Simulation summary

We ran r²SCAN on r²SCAN+rVV10 geometries on the reaction Si-O + NH3 → Si-NH2 + H-O of one molecule with one Si-O bond in borophosphosilicate glass with three B and two P to 14 Si (modelled as Si28B6P4O75) (at one 1.66 Å bond picked for a low transition state, with the attacked Si bonded to 4 O, and the leaving O to 1 P and 1 Si at an angle of 123° to the bond) (remark: barely checked against measurements; the glass is a bond-switching model; other bonds change too; probably about 0.2 eV too low, to judge by coupled cluster on molecules) and found that its activation energy Ea from the lowest-energy pre-reaction state at the bond is 0.81 eV.
When Al on La's site in hexagonal La2O3 [P-3m1] (charge 0, C3 but nearly C3v symmetry, local vibrational mode: the highest of 3, 2-fold degenerate) is calculated with r2SCAN, the mode kinetic energy fraction on the defect Al is 0.43, the fraction of the mode's kinetic energy on an O atom 1.80 Å from the defect's Al (larger fraction of 2 such atoms) is 0.18, the normalized kinetic energy distribution (KED) weight in the mode for a neighboring O atom 1.79 Å away from the defect's Al is 0.17 and the fraction of the mode's kinetic energy on an O atom 1.80 Å from the defect's Al (smaller fraction of 2 such atoms) is 0.16.
We ran DD-r²SCAN on P_{Si} in beta-Si3N4 (total magnetic moment 0 μB for q = +1 and 1 μB for q = 0) (remark: one charge is never the lowest (negative U)) and found that its transition level ε(1+/0) measured from the VBM is 5.28 eV and its transition level ε(1+/0) measured down from the CBM is 1.67 eV.
We ran rev-vdW-DF2 on the reaction chain-C6* → CCCCC* + C* on Si-terminated MnP-type RhSi(011) (axes b < a < c) (chain-C6: a chain of bare carbon atoms) (remark: not checked against measurements) and found that its reaction energy at infinite separation of the adsorbed species is 1.02 eV.
When an In atom (bonded to 5 O and 1 H; to 5 O without the defect; 2.09 Å from the defect) at interstitial H (charge -1; as H on metal; nearest metals Zn at 1.6 Å, In at 2.1 Å, In at 2.3 Å, Zn at 2.6 Å and Zn at 3.1 Å) in amorphous In-Zn oxide (In:Zn = 1:1) is calculated with HSE06 on r²SCAN geometries (remark: such values missed their lab check, which had only other elements; a learned potential made the glass; usually not the lowest form at this charge; includes a lasting rearrangement of the glass), the indium-115 quadrupolar coupling C_Q is 262 MHz.
We ran ωB97X-D3(BJ) on the reactant complex (RC) of the protolysis SiCl4(g) + N2H4(g) → SiCl3NHNH2(g) + HCl(g) (multiplicity: singlet) and found that its S − S(separated reactants) at 298 K and 1 bar is -158.8 J/(mol K) and its Σq_Hirshfeld (atoms of reactant 1) is -0.27 e.
We ran rev-vdW-DF2 on SiClF2(ads) → SiF2(ads) + Cl(ads) on NiSi(111) with mixed Ni/Si termination (remark: not checked against measurements) and found that its reaction energy at infinite separation of the adsorbed species is -0.47 eV.
When a Ga atom (bonded to 5 O; to 6 O without the defect; 2.34 Å from the defect) at an O vacancy (charge 0; the missing O was bonded to 1 In and 3 Ga; nearest metals In at 1.8 Å, Ga at 1.9 Å, Ga at 2.3 Å, Ga at 2.3 Å and Ga at 3.2 Å) in indium gallium oxide (amorphous, 1 In per 2 Ga) is calculated with r2SCAN (remark: such values missed their lab check; a learned potential made the glass), the ⁷¹Ga quadrupole coupling C_Q (eQV_zz/h) is -22.1 MHz and the quadrupolar asymmetry is 0.53.
We ran HISS on gallium substituting for hafnium near the interface of amorphous HfO2 on amorphous InGaZn4O7 (within a-HfO2, 0.7 Å beyond interface 1, first shell of 5 O) (remark: one site in one model; the same calculation in HSE06 missed its lab check) and found that its ε(+1/-1) − E_VBM, a-InGaZn4O7 is 1.78 eV.
We ran DD-RSH-CAM on Bi_{Zr} in ferroelectric orthorhombic ZrO2 (remark: spin-orbit coupling matters here, and is left out; this method missed its lab check) and found that its transition level ε(1+/1−) measured from the VBM is 2.59 eV and its transition level ε(1+/1−) measured down from the CBM is 3.87 eV.
When the etch step (*Si)(*SiH)2SiH + HBr(g) → (*Si)(*SiH)SiHBr + *SiH2 (HBr breaking the Si-Si chain bond) on Si(110), with one H on each top Si atom (1.25 nm² cell) is calculated with r²SCAN+rVV10 (remark: its k-points omit Γ, so the gap may be too wide), the HOMO level of the slab before the etch step (E_vac = 0) is -5.31 eV and the vacuum-aligned LUMO level of the starting slab is -3.23 eV.
When the reaction SiH4* → SiH3* + H* on Mo(110) precovered with 1.7 (CH3)3CN per nm² (1.75 nm² cell) is calculated with rev-vdW-DF2 (remark: not checked against measurements; an adsorbed state may be short-lived; it may split as it lands), the reaction energy at infinite separation of the adsorbed species is -0.38 eV.
When the gas-phase dissociative ionization e⁻ + MnCp(OH) → MnCp + OH⁺ + 2 e⁻ is calculated with B2GP-PLYP-D3(BJ)//ωB97X-D3(BJ) (remark: not checked against measurements), the thermochemical onset at 0 K is 17.08 eV.
When the intermediate in the aqueous cleavage of the Si-C bond of Si(OH)3-C(SiH3)3 (a cluster model of SiC or SiCO) by acid hydrolysis with H3O⁺ (3 further explicit waters, etchant at 1 mol/L, associative path; at this point: adduct) is calculated with B3LYP-D4/C-PCM (remark: a structure keeps a stray imaginary mode), the interatomic distance r(Si-C) for the bond to the departing group is 1.888 Å.
When heavily Nb-doped ZnO (P6₃mc) at a doping level of 8.8×10²⁰ cm⁻³ (2.08% of Zn replaced) (periodic array of neutral dopants, at the undoped r2SCAN lattice, site symmetry m, no spin-orbit coupling) is calculated with LAK on r²SCAN geometries (remark: the same calculation in HSE06 missed its lab check; another form is close in energy, and other methods may prefer it), the Burstein–Moss shift ΔEBM (undoped host, rigid bands, same electron concentration) is 1.615 eV, the m*_opt (undoped host, rigid bands, same electron concentration) is 0.520 m_e and the bare plasma frequency ωp of the pristine host under rigid-band n-type doping to the same carrier density is 2.16 eV.
When the reaction OH(surface) + 1/2 F2(g) → F(surface) + 1/2 O2(g) + 1/2 H2(g) on hydroxylated bixbyite In2O3 (111) surface, bridging OH density 3.4 nm⁻², following replacement of 1.1 OH nm⁻² by F (surface area of 1.78 nm² per cell) is calculated with HSE06//r²SCAN+rVV10 (remark: not checked against measurements), the average reaction energy from zero to this coverage is -0.72 eV.
When a Zn atom (bonded to 4 O; 2.82 Å from the defect) at interstitial H (charge -1; as H on metal; nearest metals Zn at 1.7 Å, In at 1.9 Å, Zn at 2.6 Å, Zn at 2.8 Å and Zn at 3.2 Å) in indium zinc oxide (amorphous, 1 In per 3 Zn) is calculated with r2SCAN (remark: not checked against measurements; a learned potential made the glass; usually not the lowest form at this charge; without the cell's charged background, about 0.2 eV higher per unit of positive charge; with the core hole its sign may differ), the Zn 1s BE shift (initial state only) vs. mean Zn BE of the defect-free film is -0.43 eV and the defect-induced initial-state shift in the Zn 1s binding energy of the same atom is -0.05 eV.
We ran PBEsol on polar orthorhombic (Pca21) Hf0.25Zr0.75O2 with Y on 12.5% of the cation sites and compensating vacancies on 3.12% of the O sites (stress-free, one quasi-random Zr21Hf7Y4O62 cell) (remark: not checked against measurements; a more distorted form of the stress-free polar phase is lower) and found that its B_VRH is 201 GPa and its shear modulus (Voigt–Reuss–Hill average) is 83 GPa.
We ran HSE06 on r²SCAN geometries on an O atom (neighbours Ga at 1.84 Å (which has 3 O), Ga at 1.88 Å (4 O), In at 2.48 Å (6 O); 3.01 Å from the defect) at an O vacancy (charge +1; the missing O was bonded to 1 In and 2 Ga; nearest metals Ga at 1.8 Å, In at 2.3 Å, Ga at 2.6 Å, Ga at 3.4 Å and Ga at 3.8 Å) in amorphous 2:3:1 indium-gallium-zinc oxide (remark: a learned potential made the glass; this form is never the stable one in HSE06) and found that its s-orbital spin population in the atom's PAW sphere is 0.006 electrons and its p spin population ρp inside the atom's PAW sphere is 0.062 electrons.
We ran RPBE//r²SCAN+rVV10 on the reaction SiCl4(g) → SiCl3* + Cl* (dissociative adsorption) at two neighbouring atoms of a step's edge (bare Si and bare Si) on otherwise H-covered 4H-SiC(000-1) with bilayer steps (2.62 nm² cell) (remark: not checked against measurements; a structure isn't fully relaxed; its electronic state is in doubt) and found that its E_ads before reaction (negative = bound) is 0.19 eV and its reaction energy relative to the separated reactants is -1.81 eV.
When an In atom (bonded to 6 O at 2.10 to 2.31 Å) in indium gallium oxide (amorphous, 1 In per 1 Ga) (sample 2, generated by quenching, no defect introduced) is calculated with r²SCAN with semicore states (remark: such values missed their lab check, which had only other elements; a learned potential made the glass), the indium-115 quadrupolar coupling C_Q is 230 MHz.
When Si3Ge (P-4m2) with B on 12.5% of the Ge sites (1.5×10²¹ cm⁻³) (ordered alloy, periodic array of neutral dopants, at the undoped r2SCAN lattice, no spin-orbit coupling) is calculated with r2SCAN (remark: the same calculation in HSE06 missed its lab check), the calculated doped-minus-undoped band gap difference using the host-like band edges is 0.008 eV.
When the gas-phase electron-impact dissociative ionization NHF + e⁻ → H⁺ + NF + 2e⁻ is calculated with r²SCAN-D4//ωB97X-D3(BJ) (remark: not checked against measurements), the thermochemical onset at 0 K is 16.67 eV.
We ran HSE06 on the O_{i}–As_{Si} pair in α-quartz SiO2 (charge 0, spin 1/2, about C1 symmetry, nucleus: O with 1 Si at 1.62 Å and 1 As at 1.78 Å, 2.2 Å from the atom with the most spin) and found that its isotropic hyperfine interaction with the oxygen-17 nucleus is -17.2 MHz, its ¹⁷O anisotropic hfi parameter (A∥ − a)/2 is -30.4 MHz, its ¹⁷O quadrupolar coupling constant CQ is -6.40 MHz, its η_EFG is 0.58, its net spin within the atom's Voronoi cell is 0.160 electrons and its s-orbital spin population in the atom's PAW sphere is 0.003 electrons.